Calculated properties

| Compound | Space group | Functional | Result |
|---|---|---|---|
| Pt<sub>5</sub>As<sub>2</sub> | C2/c, no. 15 | r2SCAN | cell volume per atom 16.5 Å³/atom |
| YZn<sub>11</sub>Al | C2/m, no. 12 | r2SCAN | compression modulus 94 GPa |
| Nb<sub>2</sub>VB<sub>2</sub> | P4/mbm, no. 127 | r2SCAN | compression modulus 257 GPa |
| BaAu<sub>2</sub>Sn<sub>2</sub> | I4/mmm, no. 139 | r2SCAN | NN Au–Sn separation 2.78 Å; NN Ba–Au separation 3.71 Å |